MnN2O2 (P2_1/m, No. 11); r2SCAN+rVV10; magnetic moment: 0.0 μB/atom
ZnCoF5 (P21/c); r2SCAN+U; magnetic moment: 0.0 μB/atom